Computed values

Crystal	Space group	System	Theory	Remark	Result	observed
EuCa3Ge2As4	Cm	-	DFT (PBEsol)	-	density of states within about 0.4 eV of the Fermi level 0.719 states/eV per atom; spin polarisation near the Fermi level 86.67 %; largest spin moment on one atom 6.555 μB; energy of mixing from Ca2GeAs2 and Eu2GeAs2 in the Cmc21 structure 4.516 meV/atom	-
Sn2TaS3Se3	P3m1	-	rVV10	-	formation energy -0.52 eV per atom	-
Ge13Si3	R3m	Bi substituting for Ge (site 9 of 13), 1 in 39	DFT (LDA)	doubtful: it includes the strain energy of another functional's geometry	substitution energy 1.37 eV	-
(11-20)-oriented HfSrB2C2 surface	P-3m1	thickness t = 5.9 Å	DFT (PBEsol)	-	work function 2.57 eV	-
In3Au4Sb3	P3m1	-	DFT (r2SCAN)	-	lattice constant a 4.588 Å; lattice constant c 13.28 Å	-
(101)-oriented InRh2Ta2 surface	I4/mmm	thickness t = 9.3 Å	DFT (r2SCAN)	-	density of states within about 0.2 eV of the Fermi level 0.803 states/eV per atom	-
(010)-oriented Sr2N2Cl surface	C2/c	thickness t = 8.1 Å	r²SCAN+SOC	-	ionization energy 1.75 eV	-
strontium oxyorthosilicate	P4/ncc	Ir(Sr) center (6-fold site), 1 of 12 replaced	DFT (PBEsol)	-	substitution energy 7.69 eV	-
InLaCa2Se2S2	P2/m	-	hybrid DFT (HSE06)	-	formation energy -1.82 eV per atom	-
Bi2MgF12	P-1	-	r²SCAN+D3(BJ)	-	volume 13.5 Å³ per atom	-
(110)-oriented NbO-type tungsten mononitride surface	-	thickness t = 9.6 Å	hybrid DFT (HSE06)	-	density of states within about 0.2 eV of the Fermi level 0.363 states/eV per atom	-
beta-zinc molybdenum oxide	-	Br(O) center (2-fold site), 1 of 16 replaced	GW (G0W0@r²SCAN)	-	theoretical widest gap near the Fermi level 2.575 eV; theoretical gap between filled and empty levels 2.575 eV	undoped ZnMoO4 (wolframite, P2/c): band gap = 3.22 eV
Zn2CuTa	P4/mmm	-	hybrid DFT (HSE06)	doubtful: it includes the strain energy of another functional's geometry	formation energy -0.07 eV per atom	-
indium orthoniobate	C2/m	-	hybrid DFT (HSE06)	-	lattice constant a 13.24 Å; lattice constant b 3.871 Å; lattice constant c 6.950 Å; density 5.308 g/cm³; mean distance to the nearest neighbour 1.932 Å; β of the conventional cell 107.3 °	-
(101)-oriented Al3Ag surface	P4/nmm	thickness t = 11.3 Å	DFT (r2SCAN)	-	mean distance to the nearest neighbour 2.767 Å; distance between the film's outermost nuclei 10.66 Å; shortest distance between two atoms 2.726 Å	-
Pd2Nb	Immm	Mn(Pd) center, Mn doping level: 10%	PBEsol+DMFT	-	largest lasting moment of a d shell in the paramagnet 3.465 μB; largest instantaneous moment of a d shell 3.639 μB	-